Computed values

At the B2GP-PLYP-D3(BJ)//ωB97X-D3(BJ) level, the gas-phase dissociation SeMe(NHMe) → SeMe + NHMe (remark: not checked against measurements) shows a bond dissociation energy (BDE) at 0 K of 2.18 eV.